## InGaZnO4 in a low-density amorphous state at 5.24 g/cm³, random O atom, defect-free
r²SCAN with a full core hole results
remark: such values missed their lab check; a learned potential made the glass
mean O K-edge absorption onset over 32 sites (cross-section threshold 0.25 Mb, 1 eV broadening, calibrated to the measured ZnO peak): 532.12 eV
minimum O K-edge absorption onset over 32 sites (cross-section threshold 0.25 Mb, 1 eV broadening, calibrated to the measured ZnO peak): 531.37 eV
highest O K-edge XAS onset energy among 32 sites (at a cross section of 0.25 Mb, broadened by 1 eV, aligned to the experimental ZnO peak): 533.25 eV
standard deviation (1σ) of the O K-edge absorption onset over 32 sites: 0.52 eV
average O K-edge XAS onset for the 3 atoms with 2 Ga and 1 Zn nearest neighbors (σ_abs = 0.25 Mb, 1 eV broadening, calibrated against the measured peak of ZnO): 532.72 eV
average O K-edge XAS onset for the 3 atoms with 2 In and 2 Zn nearest neighbors (σ_abs = 0.25 Mb, 1 eV broadening, calibrated against the measured peak of ZnO): 531.73 eV